AlHCl* on Al/Ni-terminated NiAl(110) by rev-vdW-DF2 → shortest Al-Ni distance (adsorbate Al, surface Ni) 2.33 Å, shortest bond from adsorbate Al to surface Al 2.81 Å, shortest H-Ni distance (adsorbate H, surface Ni) 1.55 Å, intra-adsorbate Al–Cl bond length 2.10 Å, intra-adsorbate Al–H bond length 1.88 Å
Al(CH3)2Cl/Ni(100) (clean surface), coverage 1.04 × 10¹⁴ cm⁻², molecular state by vdW-DF2 (remark: at best metastable, as a reacted form is lower in r2SCAN+rVV10) → shortest adsorbate–surface Al–Ni distance 2.41 Å